Calculated properties

- HfZrS3Se (Cm), sheet, 2 layers: LAK electron affinity 5.17 eV
- Bi2Te2S, neutral Te vacancy in a sheet, periodic cell with 35 atoms: HSEsol electron affinity 4.44 eV
- cubic dicesium tin hexaiodide (Cs2SnI6) (Fm-3m), (111)-oriented surface, 20.9-Å-thick slab: PBE0@PBE electron affinity 4.96 eV
- BaCaF4 (R-3m), (11-20) surface, 4.2 Å film: HSE06@PBE electron affinity 0.93 eV
- AlAs (Pa-3), (001) surface, 13.9 Å film: DFT (LDA) electron affinity 4.45 eV; vs experimental value: AlAs (F-43m): electron affinity 3.5 eV (approximate value)
- monoclinic yttrium orthoniobate (YNbO4) (P21), (100)-oriented surface, 10.2-Å-thick slab: HSE06+D3(BJ)-ATM electron affinity 3.67 eV
- 3C-carborundum (110) surface, 7.7-Å-thick slab passivated with hydrogen: HSE06@PBE electron affinity 2.71 eV
- rhombohedral Zn2PI (R3m), ultrathin sheet, 1 monolayer: r2SCAN+D3(BJ) (remark: doubtful) electron affinity 2.43 eV
- orthorhombic gallium orthoniobate (GaNbO4) (Cmmm), (010)-oriented surface, 13.4-Å-thick slab: DFT-PBEsol electron affinity 5.35 eV
- monoclinic Sn3S2Se4 (C2/m), ultrathin sheet, 1 monolayer: PBE+rVV10L electron affinity 5.21 eV
- orthorhombic aluminum orthotantalate (AlTaO4) (Pbcn), (010)-oriented surface, 11.3-Å-thick slab: DFT-PBE electron affinity 3.68 eV
- monoclinic SnHfSe4 (C2/m), ultrathin sheet, 1 monolayer: HSE06@PBE electron affinity 4.89 eV
- rhombohedral Bi2Te2Se (R-3m), ultrathin sheet, number of layers: 2: r2SCAN+D3(BJ) electron affinity 4.52 eV
- 4H-cadmium diiodide (P63mc), ultrathin sheet, number of layers: 2: HSE06@PBE electron affinity 3.66 eV
- BiSbS3, ultrathin sheet: rSCAN (remark: doubtful) electron affinity 4.59 eV
- AgBiS (Pnma), (010) surface, 6.6 Å film: HSEsol electron affinity 4.23 eV